Calculated properties

Crystal, Symmetry, System, Theory, Result
LiPtF6, "R-3, No. 148", "+1% uniaxial strain along [0001], other dimensions held", PBE, mean NN distance 1.940 Å; shortest center-to-vertex distance in the Li coordination polyhedron 2.053 Å; distance from Li to its farthest first-shell neighbor 2.053 Å
Zn4S3Te, P3m1, -, PET-MAD-S 1.6 (machine-learned potential), modulus of rigidity (Hill average) 30.87 GPa; polycrystalline Young's modulus (Hill) 80.10 GPa; second-order elastic constant C11 107.7 GPa; second-order elastic constant C12 47.57 GPa; second-order elastic constant C13 38.01 GPa; second-order elastic constant C33 130.4 GPa
Ga2AlAs3, "Imm2, No. 44", +1.5% biaxial strain in the (001) plane, HSE06@PBE, "calculated direct gap E_g,dir 1.377 eV"
Ga4P3As, "P-4m2, No. 115", -, PBE, crystal density 4.307 g/cm³; mean NN distance 2.401 Å; unit cell dimension a 3.937 Å; lattice parameter c 11.11 Å; average distance from the Ga site to its 4 nearest neighbors 2.409 Å